First-principles data

Formula & Space group & System & Functional & Result \\
\hline
Ge3Pd5Pt & Amm2, #38 & (001) in-plane biaxial strain of -1.5% & DFT (PBEsol) & volume 14.7 A^3/atom \\
MoReS8W2 & P3m1, #156 & - & PBE+D3(BJ) & length of lattice vector a 3.148 Å; lattice parameter c 24.05 Å; density ρ 7.291 g/cm^3; mean nearest-neighbor separation 2.402 Å; minimum first-shell distance around W 2.407 Å; distance from tungsten to the furthest atom in its first coordination sphere 2.408 Å \\
ordered Cd0.5Zn0.5O & P3m1, #156 & under uniaxial strain of -3% in the [0001] direction & DFT (PBEsol) & volume 13.9 A^3/atom \\
Zr6NiTe2 & P-62m & +3.6% biaxial strain in the (0001) plane, other dimensions held & DFT (PBEsol) & density of states N(E) averaged over approximately E_F ± 0.2 eV 0.694 states/eV per atom; elastic strain energy 45.79 meV/atom; average in-plane stress (tensile positive) 9.024 GPa \\